DFT results

Bi2MnTiO6 (R3) by r2SCAN with spin–orbit coupling → magnetic anisotropy constant 0.070 MJ/m³, magnetic anisotropy energy 0.058 meV per magnetic atom
Np2SnCl8 (C2/m) by r2SCAN+rVV10 → field gradient Vzz (Sn) 8.43 ×10²¹ V/m², field gradient's asymmetry (Sn) 0.09
Ta5Tc4Os (P4/mmm, #123) by r2SCAN meta-GGA → states at Fermi level with spin-orbit coupling 0.26 per eV per atom
RbMg4Tl5 (P4/mmm) by r2SCAN meta-GGA → volume 26.7 Å³/atom
LaCuPBr (R-3m, #166) by HSE06 hybrid DFT → calculated least direct gap 1.79 eV, calculated band gap with spin-orbit coupling 1.42 eV
RbPuMo2O8 (P-3m1) by r2SCAN meta-GGA → formation energy -2.51 eV/atom
Sr2Sn(OH)8 (P21/c, #14) by r2SCAN+rVV10 → bulk modulus 58 GPa
Ag2BiGeTe4 (I-42m, #121) by r2SCAN+rVV10 → nearest neighbours (Ge–Te) 2.63 Å, nearest neighbours (Ag–Te) 2.79 Å, nearest neighbours (Bi–Te) 3.06 Å
LaBi2Cu2O4Te2 (I4/mmm, #139) by r2SCAN+rVV10 → mean Bader basin volume (La) 17.5 Å³, mean Bader basin volume (Bi) 21.0 Å³, mean Bader basin volume (Cu) 14.1 Å³, mean Bader basin volume (O) 13.8 Å³, mean Bader basin volume (Te) 32.8 Å³
Nb4AlSnC2 (P-6m2, #187) by r2SCAN meta-GGA → states at the Fermi level 0.45 per eV per atom
FeScF5 (P21/c, #14) by r2SCAN+U → mean spins with what they induce (Fe) 4 μB
Sr2CaV2O8 (R-3m, #166) by HSE06 hybrid DFT → calculated least direct gap 5.46 eV, calculated band gap with spin-orbit coupling 5.24 eV
NiRh5Al4 (P4/mmm) by r2SCAN meta-GGA → electrons per atom (filled shells, Ni 3d) 8.6, band centre from the Fermi level (filled shells, Ni 3d) -2.28 eV, electrons per atom (filled shells, Rh 4d) 8.5, band centre from the Fermi level (filled shells, Rh 4d) -3.25 eV, electrons per atom (filled shells, Al 3p) 2.0, band centre from the Fermi level (filled shells, Al 3p) -4.60 eV
AgIn5Te8 (C2) by r2SCAN+rVV10 shifted to the HSE06 gap → refractive index at long wavelengths 3.02, electronic permittivity 9.14, refractive index at 589 nm 3.72, birefringence at long wavelengths 0.047, birefringence at 589 nm 0.088, onset of direct absorption at 1 per μm 1.53 eV
RbTl2CdCl5 (Immm, #71) by r2SCAN+rVV10 → hole mass (along c) 0.40 m_e, hole mass (along b) 1.1 m_e, hole mass (along a) 6.6 m_e
Pd3Sn2As (Cmc21, #36) by r2SCAN meta-GGA → plasma frequency 3.80 eV, rms Fermi velocity 5.80 ×10⁵ m/s, resistivity times mean free path 21.5 ×10⁻¹⁶ Ω m², lowest plasma frequency 3.47 eV, highest plasma frequency 4.11 eV, resistivity times mean free path along best axis 20.0 ×10⁻¹⁶ Ω m²
double perovskite NiMnSc2O6 by r2SCAN+U → shear modulus 94.8 GPa, Young's modulus 246 GPa, Poisson ratio 0.30, density 5.05 g/cm³, hydrostatic bulk modulus 195 GPa, universal anisotropy index 0.35
Mo2CrSi6 (C222, #21) by r2SCAN meta-GGA → mean Bader basin volume (Mo) 14.1 Å³, mean Bader basin volume (Cr) 10.2 Å³, mean Bader basin volume (Si) 12.8 Å³
Pr2Pd2O5 (P42/m, #84) by r2SCAN shifted to the HSE06 gap (remark: 4f levels left out) → onset of direct absorption at 1 per μm 3.13 eV, calculated onset above band gap 0.25 eV, onset of direct absorption at 10 per μm 3.41 eV, direct absorption at 589 nm 0.00 per μm, efficiency of an ideal solar cell 0.5 μm thick by direct absorption 3.2 %
praseodymium hexaboride (Pm-3m, #221) by r2SCAN meta-GGA → reflectance (450 nm) 25 %, reflectance (550 nm) 10 %, reflectance (633 nm) 21 %, reflectance (650 nm) 41 %
Ta4In (C2/m, #12) by r2SCAN meta-GGA → interband ε2 (3 eV) 17, interband ε2 (5 eV) 14
LaPdPt2Al2 (P-3m1, #164) by r2SCAN meta-GGA → shear modulus 41.4 GPa, Young's modulus 112 GPa, Poisson ratio 0.35, density 10.2 g/cm³, hydrostatic bulk modulus 122 GPa, universal anisotropy index 0.46
CuMnSbO6 (P42nm, #102) by r2SCAN+U → electron density of states mass 5.5 m_e, effective density of conduction states at 300 K 3.2e+20 per cm³, distance to the next conduction band of its spin 0.08 eV, hole mass 1.7 m_e, hole density of states mass 1.6 m_e, effective density of valence states at 300 K 5.1e+19 per cm³
Pb4La2O7 (P-1, #2) by r2SCAN+rVV10 → electrons per atom (filled shells, La 4f) 0.2, band centre from the valence band top (filled shells, La 4f) -1.35 eV, electrons per atom (filled shells, O 2p) 4.8, band centre from the valence band top (filled shells, O 2p) -1.86 eV
CsPbScI6 (P312, #149) by r2SCAN+rVV10 → mean Bader basin volume (Cs) 41.1 Å³, mean Bader basin volume (Pb) 26.9 Å³, mean Bader basin volume (Sc) 11.5 Å³, mean Bader basin volume (I) 54.3 Å³
chalcopyrite copper indium sulfide (I-42d, #122) by r2SCAN meta-GGA → gap slope with pressure 42.4 meV/GPa, calculated gap slope with log volume -3.12 eV, calculated least direct gap slope with log volume -3.12 eV, hydrostatic bulk modulus 73.6 GPa; vs measured: bulk modulus 71.1 GPa (chalcopyrite)
MgTiZn2 (P4/mmm, #123) by r2SCAN meta-GGA → mean interband ε2 from 800 to 2500 nm 27
BaMgAl (C2/m, #12) by r2SCAN meta-GGA → volume 34.0 Å³/atom
HoNiBi (F-43m, #216) by r2SCAN meta-GGA → distance to the next valence band 0.00 eV
LaYSn6 (P4/mmm, #123) by r2SCAN meta-GGA → mean interband ε2 from 800 to 2500 nm 45
RbBiIn2Br6 (R3, #146) by r2SCAN+rVV10 → formation energy -0.98 eV/atom
Ni6GeAs (P4/mmm, #123) by r2SCAN meta-GGA → mean Bader basin volume (Ni) 10.4 Å³, mean Bader basin volume (Ge) 12.4 Å³, mean Bader basin volume (As) 13.8 Å³